At the LAK on r2SCAN geometries level, an O atom (bonded to 3 In and 1 Ga; 3.49 Å from the defect) at an O vacancy holding one H (charge -1; as H on metal; the missing O was bonded to 1 In and 2 Ga; nearest metals Ga at 1.7 Å, In at 1.9 Å, Ga at 2.1 Å, Ga at 3.1 Å and Ga at 3.6 Å) in amorphous ternary oxide containing indium and gallium in a mole ratio of 1 to 5 (remark: such values missed their lab check; a learned potential made the glass; metals trap two of the electrons, and in HSE06 such forms are almost never as stable as charge +1) shows a ¹⁷O quadrupole coupling C_Q (eQV_zz/h) of 2.38 MHz.

At the LAK on r2SCAN geometries level, an O atom (bonded to 1 In and 2 Ga at 1.83 to 2.16 Å) in amorphous In-Ga-Zn oxide (In:Ga:Zn = 1:4:1) (defect-free, quenched sample 7) (remark: such values missed their lab check; a learned potential made the glass) shows a ¹⁷O quadrupole coupling C_Q (eQV_zz/h) of 4.42 MHz.

At the HSE06 on r2SCAN geometries level, an O atom (bonded to 2 In and 1 Zn; to 2 In, 1 Ga and 1 Zn without the defect; 2.78 Å from the defect) at interstitial H (charge -1; as H on metal; nearest metals Ga at 1.7 Å, Zn at 1.7 Å, Ga at 2.4 Å, In at 2.9 Å and In at 2.9 Å) in amorphous oxide with a metal composition of In:Ga:Zn = 3:2:1 (remark: such values missed their lab check; a learned potential made the glass; usually not the lowest form at this charge) shows a ¹⁷O quadrupole coupling C_Q (eQV_zz/h) of 3.95 MHz.

According to HSE06 on r2SCAN geometries, an O atom (bonded to 3 In and 1 Ga; 3.99 Å from the defect) (the lower in coupling of 2 such) at interstitial H (charge -1; as H on metal; nearest metals Ga at 1.6 Å, In at 2.5 Å, In at 2.8 Å, In at 3.0 Å and Ga at 3.2 Å) in amorphous ternary oxide containing indium and gallium in a mole ratio of 2 to 1 (remark: such values missed their lab check; a learned potential made the glass; usually not the lowest form at this charge) has a ¹⁷O quadrupole coupling C_Q (eQV_zz/h) of -3.08 MHz.